Crystal, Space group, Case, Theory, Remark, Result
WCo, Pmma, -, PBEsol+SOC, -, average DOS within approximately ±0.4 eV of the Fermi level 0.925 states/eV per atom
CoPtCu2, C2/m, -, r2SCAN, -, average DOS within approximately ±0.4 eV of the Fermi level 0.488 states/eV per atom; spin polarization ratio near the Fermi energy -37.01 %; highest spin magnetic moment among all atomic sites 2.029 μB
NbTi5C6, P-3m1, -1.5% uniaxial strain along [0001], PBEsol, -, average DOS within approximately ±0.4 eV of the Fermi level 0.218 states/eV per atom; E_strain 3.107 meV/atom; σ_uniaxial (tensile > 0) -6.629 GPa
LiScPt, P21/m, -, LDA, -, average DOS within approximately ±0.4 eV of the Fermi level 0.597 states/eV per atom
Sc2Ni8AlIn, Immm, -, WC, -, average DOS within approximately ±0.4 eV of the Fermi level 0.760 states/eV per atom
La4Cu2LiZnSi4, Imm2, -, r2SCAN, -, average DOS within approximately ±0.4 eV of the Fermi level 0.523 states/eV per atom; highest Γ-point phonon frequency of the simulation cell 477.2 cm-1
Hf4Te3Se, I4mm, -, HSE06+D3(BJ), doubtful: it relaxed to a cell whose proportions differ from the given one's by over 8%, average DOS within approximately ±0.4 eV of the Fermi level 0.267 states/eV per atom; mixing energy relative to HfTe and HfSe in the P4/nmm structure 11.26 meV/atom
Nb5Pb, P2/m, -, WC, -, average DOS within approximately ±0.4 eV of the Fermi level 0.841 states/eV per atom
Ba3Fe2PbO9, P-3m1, -, HSE06, not the ground state, average DOS within approximately ±0.4 eV of the Fermi level 0.076 states/eV per atom; spin polarization ratio near the Fermi energy 95.24 %; highest spin magnetic moment among all atomic sites 3.706 μB
MoPd2Ir, Cmcm, -, SOGGA11, -, average DOS within approximately ±0.4 eV of the Fermi level 0.857 states/eV per atom; Hill shear modulus 80.68 GPa; modulus of elasticity (Hill average) 217.0 GPa; highest Γ-point phonon frequency of the simulation cell 216.5 cm-1; mixing energy relative to MoIr3 and MoPd3 in the P63/mmc structure 45.89 meV/atom; polycrystalline Poisson's ratio ν (Hill average) 0.345
Sr4Sc4In3Ga, I4mm, -, PBEsol, -, average DOS within approximately ±0.4 eV of the Fermi level 0.777 states/eV per atom; Hill shear modulus 18.41 GPa; modulus of elasticity (Hill average) 47.28 GPa; highest Γ-point phonon frequency of the simulation cell 223.5 cm-1; mixing energy relative to SrScIn and SrScGa in the P4/nmm structure 4.015 meV/atom; polycrystalline Poisson's ratio ν (Hill average) 0.284
AuSn, I4/mmm, -, LDA, -, average DOS within approximately ±0.4 eV of the Fermi level 0.458 states/eV per atom
Ti3GaN, P4/mbm, -, LDA, -, average DOS within approximately ±0.4 eV of the Fermi level 0.840 states/eV per atom
CoNiP, P4/nmm, -, HSE06, "doubtful: the average over energy may be far from the value at the Fermi level itself, and can even change the other way", average DOS within approximately ±0.4 eV of the Fermi level 0.188 states/eV per atom
TaW3V4Ge4, I4mm, -, PBEsol, -, average DOS within approximately ±0.4 eV of the Fermi level 0.702 states/eV per atom; highest Γ-point phonon frequency of the simulation cell 338.9 cm-1
NbCo2B2, Fmmm, -, r2SCAN, -, average DOS within approximately ±0.4 eV of the Fermi level 0.552 states/eV per atom
RhSn2, I4/mcm, -, optB88-vdW, -, average DOS within approximately ±0.4 eV of the Fermi level 0.397 states/eV per atom
Y2TiAl9, P-3m1, -, rSCAN, -, average DOS within approximately ±0.4 eV of the Fermi level 0.310 states/eV per atom
Ga2SbSe, C2/m, -, r2SCAN, -, average DOS within approximately ±0.4 eV of the Fermi level 0.345 states/eV per atom
Ba2MgZnAl, Cm, -, HSE06, -, average DOS within approximately ±0.4 eV of the Fermi level 0.591 states/eV per atom; mixing energy relative to Ba2Zn2Al and Ba2Mg2Al in the Immm structure 11.26 meV/atom
Hg3Ga3S3Te2Se, P31m, -, HSE06+D3(BJ), -, average DOS within approximately ±0.4 eV of the Fermi level 0.179 states/eV per atom
MnRhBi, F-43m, -, AM05, -, average DOS within approximately ±0.4 eV of the Fermi level 0.746 states/eV per atom; spin polarization ratio near the Fermi energy 1.99 %; highest spin magnetic moment among all atomic sites 3.721 μB
ZnGaN2, P-4m2, -, r2SCAN, -, average DOS within approximately ±0.4 eV of the Fermi level 0.471 states/eV per atom; highest Γ-point phonon frequency of the simulation cell 652.7 cm-1
NbSeS, Pm, -, LDA, -, average DOS within approximately ±0.4 eV of the Fermi level 0.713 states/eV per atom
ZrMoSe4, Pmmn, on the lattice of ZrMoS4, r2SCAN, -, average DOS within approximately ±0.4 eV of the Fermi level 0.503 states/eV per atom
V, Pm-3n, -, PBEsol, -, average DOS within approximately ±0.4 eV of the Fermi level 1.397 states/eV per atom; highest Γ-point phonon frequency of the simulation cell 321.1 cm-1
SrInN, P4/nmm, -, r²SCAN+SOC, -, average DOS within approximately ±0.4 eV of the Fermi level 0.152 states/eV per atom
HfFeS2, P-31m, -, LDA, not the ground state, average DOS within approximately ±0.4 eV of the Fermi level 0.832 states/eV per atom; spin polarization ratio near the Fermi energy -41.05 %; highest spin magnetic moment among all atomic sites 2.588 μB
Mn6SSe2Te3, Pm, on the lattice of Mg6SSe2Te3, PBEsol, -, average DOS within approximately ±0.4 eV of the Fermi level 0.517 states/eV per atom; spin polarization ratio near the Fermi energy -68.05 %; highest spin magnetic moment among all atomic sites 4.460 μB
Cs2PdCuCl6, I4/mmm, -, WC, -, average DOS within approximately ±0.4 eV of the Fermi level 0.341 states/eV per atom
Ir2CdAl, Cmmm, -, MS-B86bl, -, average DOS within approximately ±0.4 eV of the Fermi level 0.471 states/eV per atom
CMo2, P-3m1, -, vdW-DF-cx, -, average DOS within approximately ±0.4 eV of the Fermi level 0.516 states/eV per atom